First-principles data

[r2SCAN] rhombohedral Zn₉Sc₂Ca [R3̄m, rhombohedral]: average Bader charge of Ca = 1.36 e, average Bader charge of Sc = 1.47 e, average Bader charge of Zn = -0.48 e
[r2SCAN] cubic Zn₃Sb₄O₆F₆ [I4̄3m, cubic]: average Bader charge of Zn = 1.48 e, average Bader charge of Sb = 2.06 e, average Bader charge of O = -1.30 e, average Bader charge of F = -0.81 e
[r2SCAN+rVV10] monoclinic GeNTe [C2/m, monoclinic]: average Bader charge of Ge = 0.43 e, average Bader charge of N = -0.03 e, average Bader charge of Te = -0.40 e
[r2SCAN] rhombohedral Pt₂IrBa₆ [R3̄, rhombohedral]: average Bader charge of Ba = 0.90 e, average Bader charge of Ir = -1.97 e, average Bader charge of Pt = -1.66 e
[r2SCAN] AgInCr4Se8 [F-43m]: average Bader charge of Ag = 0.35 e, average Bader charge of In = 1.16 e, average Bader charge of Cr = 1.27 e, average Bader charge of Se = -0.82 e
[r2SCAN] rhombohedral Pd₃CuSe₆ [R3, rhombohedral]: average Bader charge of Cu = 0.54 e, average Bader charge of Pd = 0.29 e, average Bader charge of Se = -0.23 e
[r2SCAN] monoclinic Pd₂NiY₃ [P2₁/m, monoclinic]: average Bader charge of Y = 1.60 e, average Bader charge of Ni = -1.41 e, average Bader charge of Pd = -1.69 e
[r2SCAN+U] orthorhombic MnErO₃ [Pnma, orthorhombic]: average Bader charge of Er = 2.20 e, average Bader charge of Mn = 1.80 e, average Bader charge of O = -1.33 e